DFT results

single W adatom on the Mo_0.75Ga_0.25 top layer of Mo(110)
functional: r2SCAN+rVV10
remark: this method missed its lab check on metal adatoms; the added element's arrangement is assumed
adsorption energy from the free atom (negative if bound): -6.044 eV

lone Zr ad-atom on Ta(110)
functional: RPBE
remark: the same calculation in r2SCAN+rVV10 missed its lab check on metal adatoms
adsorption energy from the free atom (negative if bound): -5.358 eV

a single Co adatom on Cu(111) with Ni in a quarter of its top layer
functional: RPBE
remark: the same calculation in r2SCAN+rVV10 missed its lab check on metal adatoms; the added element's arrangement is assumed
adsorption energy from the free atom (negative if bound): -2.625 eV

a single Co adatom on Al(111) with Ga in a quarter of its top layer
functional: RPBE
remark: the same calculation in r2SCAN+rVV10 missed its lab check on metal adatoms; the adatom is metastable, as it's lower once it enters or rearranges the surface; functionals disagree on its spin; the added element's arrangement is assumed
adsorption energy from the free atom (negative if bound): -3.216 eV

single gold adatom supported on monolayer PtS$_2$ in the 1T phase
functional: DFT (PBEsol)
remark: the same calculation in r2SCAN+rVV10 missed its lab check on metal adatoms
adsorption energy from the free atom (negative if bound): -1.526 eV

isolated Au adatom on Rh(111) under 1.5% biaxial tensile strain
functional: r2SCAN+rVV10
remark: this method missed its lab check on metal adatoms; the slab's magnetism may be an artefact
adsorption energy from the free atom (negative if bound): -3.495 eV

single iron adatom supported on monolayer HfS$_2$ in the 1T phase
functional: rev-vdW-DF2
remark: the same calculation in r2SCAN+rVV10 missed its lab check on metal adatoms
adsorption energy from the free atom (negative if bound): -3.883 eV

lone Pd ad-atom on Re(0001)
functional: r2SCAN+rVV10
remark: this method missed its lab check on metal adatoms
adsorption energy from the free atom (negative if bound): -4.394 eV

lone Mg ad-atom on Ir(111)
functional: DFT (PBEsol)
remark: the same calculation in r2SCAN+rVV10 missed its lab check on metal adatoms
adsorption energy from the free atom (negative if bound): -2.819 eV

single Al adatom on Ru(0001) with both in-plane lattice constants reduced by 3%
functional: r2SCAN+rVV10
remark: this method missed its lab check on metal adatoms
adsorption energy from the free atom (negative if bound): -4.219 eV

isolated Cl adatom on the bare GaAs(110) surface
functional: DFT (PBEsol)
remark: not checked against measurements
adsorption energy from the free atom (negative if bound): -2.728 eV

a single W adatom on monolayer h-BN under 1.5% of biaxial tension
functional: r2SCAN+rVV10
remark: this method missed its lab check on metal adatoms; functionals disagree on its spin
adsorption energy from the free atom (negative if bound): -0.363 eV